Computed values

Crystal  Case  Functional  Remark  Coating-induced spin moment change of the ferromagnetic slab [μB per molecule]
bare (0001)-oriented cobalt surface  ordered monolayer of the phosphonic acid C12H27O3P (R-PO(OH)2 → RPO3* + H2, R = dodecyl), 3.17 molecules per square nanometre, with 1 in the computational cell  optB88-vdW on rev-vdW-DF2 geometries  not checked against measurements; uncertain by about 0.2 μB  0.1